Simulation summary

With r²SCAN+D3(BJ)+SOC, we obtain for a (001)-oriented NaCl-type lutetium monosulfide surface (10.6 Å film) (remark: doubtful: it includes the strain energy of another functional's geometry) a surface energy σ of 0.9 J/m^2.
Calculations on the (11-20) surface of MgCdZn3Se5 (R3m) (6.1 Å film) with DFT-PBEsol yield a surface energy σ of 0.4 J/m^2.
Calculations on a (11-20)-oriented rhombohedral Mg3ZnO4 surface (R-3m, rhombohedral) (4.5 Å film) with DFT-PBEsol yield a surface energy σ of 2.2 J/m^2.
Calculations on a (100)-oriented orthorhombic MoGeSi surface (Cmmm, orthorhombic) (7.0 Å film) with optB88-vdW (remark: doubtful: it includes the strain energy of another functional's geometry) yield a surface energy σ of 2.0 J/m^2.
Calculations on the (110) surface of Fe2CoCu (Pmmm) (6.0 Å film) with SevenNet-0 (machine-learned potential) yield a surface energy σ of 1.7 J/m^2.
Calculations on the (001) surface of MnP-type NiSi (Pnma) (11.1 Å film) with MACE-MPA-0 (machine-learned potential) yield a surface energy σ of 1.9 J/m^2.
Calculations on a (100)-oriented tetragonal LiFeP surface (P4/nmm, tetragonal) (3.6 Å film) with DFT (LDA) (remark: doubtful: it includes the strain energy of another functional's geometry) yield a surface energy σ of 1.9 J/m^2.
With DFT-PBE, we obtain for a (010)-oriented orthorhombic RuNiSi2 surface (Pmn21, orthorhombic) (10.9 Å film) a surface energy σ of 2.7 J/m^2.
Calculations on the (110) surface of MoNi4 (I4/m) (12.2 Å film) with DFT-PBE yield a surface energy σ of 2.5 J/m^2.
With MACE-MPA-0 (machine-learned potential), we obtain for a (100)-oriented rutile vanadium dioxide surface (6.8 Å film) a surface energy σ of 0.8 J/m^2.
With DFT-PBE, we obtain for a (001)-oriented monoclinic hafnium titanate surface (P21, monoclinic) (15.1 Å film) (remark: doubtful: it includes the strain energy of another functional's geometry) a surface energy σ of 2.5 J/m^2.
With DFT-PBE, we obtain for a (11-20)-oriented rhombohedral PdNi surface (R-3m, rhombohedral) (4.0 Å film) a surface energy σ of 1.7 J/m^2.
With DFT-r2SCAN, we obtain for a (001)-oriented orthorhombic W2MoSi6 surface (C222, orthorhombic) (19.8 Å film) a surface energy σ of 2.1 J/m^2.
Calculations on the (11-20) surface of CoNiSi4 (R-3m) (3.8 Å film) with PET-OMat-S (machine-learned potential) yield a surface energy σ of 1.5 J/m^2.
Calculations on a (001)-oriented orthorhombic strontium zirconate surface (Pnma, orthorhombic) (11.7 Å film) with DFT-PBE yield a surface energy σ of 1.1 J/m^2.
With DFT (LDA), we obtain for a (001)-oriented alpha-cristobalite germanium dioxide surface (10.8 Å film) (remark: doubtful: it includes the strain energy of another functional's geometry) a surface energy σ of 1.7 J/m^2.